Calculated properties

Q: What does DFT-r2SCAN give for O_i near the o-HfO<sub>2</sub>(100)/a-SiO<sub>2</sub> interface (d = 1.2 Å from interface 1 into a-SiO<sub>2</sub>, bonding: 2 O (q = +2), 1 Hf + 1 Si (q = -2)) (remark: one site in one model; a metastable level in HSE06; not converged with the cell's size; the same calculation in HSE06 missed its lab check)?
A: The (-1/-2) charge transition level above the VBM of orthorhombic HfO<sub>2</sub> is 1.50 eV.

Task: estimate the HISS result for an O vacancy close to the o-HfO<sub>2</sub>(100)/a-Al<sub>2</sub>O<sub>3</sub> heterointerface (z = 1.3 Å into a-Al<sub>2</sub>O<sub>3</sub> (z = 0 at interface 1), bonding neighbors: 3 Al) (remark: one site in one model; includes a wider rearrangement of the stack; not converged with the cell's size; a lower structure may be missing; the same calculation in HSE06 missed its lab check).
Answer: (+2/0) charge transition level above the VBM of orthorhombic HfO<sub>2</sub> 4.62 eV